DFT results

compound; system; functional; remark; ⁶⁷Zn NMR quadrupolar coupling parameter C_Q [MHz]
a-InGaZnO4 (cooling rate 3 K/ps); Zn atom (bonded to 4 O at 1.91 to 2.02 Å), non-defective cell, melt-quench realization 2; LAK on r2SCAN geometries; "such values missed their lab check; a learned potential made the glass"; -19.7